| Crystal | Space group | Theory | Remark | Result |
|---|---|---|---|---|
| CaN₇ | C2/m, #12 | r2SCAN meta-GGA | with most of the surface rearranged | mean surface energy of the equilibrium shape 0.15 J/m²; share of the equilibrium shape on its main form of face 42 %; flatness of the equilibrium shape 1.56; elongation of the equilibrium shape 1.21; formation energy of a 5 nm particle -0.151 eV per atom |
| In2Se5 | P21/m | r2SCAN+rVV10 | - | mean surface energy of the equilibrium shape 0.18 J/m²; share of the equilibrium shape on its main form of face 52 %; flatness of the equilibrium shape 1.56; elongation of the equilibrium shape 2.01; sphericity of the equilibrium shape 0.74; formation energy of a 5 nm particle -0.378 eV per atom |
| Hf₂O₃S | P2₁/c, #14 | r2SCAN meta-GGA | - | mean surface energy of the equilibrium shape 0.85 J/m²; share of the equilibrium shape on its main form of face 52 %; flatness of the equilibrium shape 2.39; elongation of the equilibrium shape 1; sphericity of the equilibrium shape 0.80; formation energy of a 5 nm particle -3.131 eV per atom |
| CsTaW3O12 | P213 | DFT (PBEsol) | with most of the surface rearranged | mean surface energy of the equilibrium shape 0.61 J/m²; share of the equilibrium shape on its main form of face 61 %; flatness of the equilibrium shape 1; elongation of the equilibrium shape 1; sphericity of the equilibrium shape 0.89; formation energy of a 5 nm particle -2.321 eV per atom |